DFT results

At the r²SCAN level, monoclinic PtIn [C2/m, monoclinic] shows an elastic constant (C11) of 188 GPa, an elastic constant (C12) of 124 GPa, an elastic constant (C13) of 109 GPa, an elastic constant (C22) of 217 GPa, an elastic constant (C23) of 120 GPa and an elastic constant (C33) of 222 GPa.